1. Ca2O2Br3 (#12): r2SCAN density 3.273 g/cm³, mean distance to the nearest neighbour 2.308 Å, lattice constant a 13.32 Å, lattice constant b 4.238 Å, lattice constant c 6.515 Å, β of the conventional cell 103.9 °